Calculated properties

crystal  space group  system  functional  remark  result  measured
AlGaNAs  P3m1  -  PBEsol  doubtful  density of states within about 0.2 eV of the Fermi energy 0.144 states/eV per atom; mean Fermi speed 4.380 10⁵ m/s  -
Ru$_2$ReSi  Fm$\bar{3}$m  -  PBE  -  ΔH$_f$ 0.15 eV/atom  -
Y$_2$OTe$_2$  P$\bar{6}$m2  uniaxial [0001] strain of +2%  AM05  -  energy relative to the unstrained structure 5.221 meV atom⁻¹; uniaxial normal stress (compression negative) 3.107 GPa  -
NaSc2FeO6  R-3  -  r²SCAN  -  density 3.845 g/cm³; average nearest-neighbor distance 1.940 Å; a 5.448 Å; lattice parameter c 13.35 Å; ⟨d$_{NN}$⟩ (Sc site, 3-fold coordination) 2.058 Å  -
In4PAs2Sb  Amm2  +0.8% uniaxial strain along [010]  PBE  -  energy relative to the unstrained structure 0.398 meV atom⁻¹; uniaxial normal stress (compression negative) 0.519 GPa  -
CdSnSbBi  Pmm2  biaxially strained by -3% in the (100) plane  rev-vdW-DF2  -  a 4.642 Å; cell length b 5.395 Å; lattice parameter c 4.473 Å; density 8.330 g/cm³; average nearest-neighbor distance 3.053 Å; distance from tin to the closest atom in its first coordination shell 3.024 Å  -
CsBrF  I4/mmm  -  optB88-vdW  -  theoretical energy band gap 2.64 eV  -
VTiO$_4$  I$\bar{4}$m2  biaxially strained by -1.2% in the (110) plane  PET-OMat-S (machine-learned potential)  -  energy relative to the unstrained structure 2.106 meV atom⁻¹; mean in-plane normal stress in the tension-positive convention -2.455 GPa  -
VTiMoNbO$_8$  Cm  -  PBE  doubtful  density of states within about 0.4 eV of the Fermi energy 0.431 states/eV per atom; spin polarization near E$_F$ 22.90 %; highest spin moment of any atom 1.224 μB  -
ordered Ta$_{0.5}$Nb$_{0.5}$N  P$\bar{3}$m1  P$\bar{3}$m1 configuration, 25% heteroatomic pairs  r²SCAN  -  density of states within about 0.4 eV of the Fermi energy 0.166 states/eV per atom  -
face-centered cubic cobalt  -  uniaxial [111] strain of +1.5%  PW91  -  magnetization M 1.66 Bohr magnetons per atom  unstrained Co (fcc, Fm-3m): saturation moment per atom = 1.8 μB
In$_6$PAs$_5$  P3m1  biaxially strained by -2.4% in the (0001) plane  GFN1-xTB (tight binding)  -  cell volume per atom 27.1 Å³ per atom  -